Calculated properties

We ran rVV10 on a Bi_{Se} center in orthorhombic NbW3S6Se2 (Imm2, #44) (1 in 4) and found that its energy of substitution is 2.09 eV.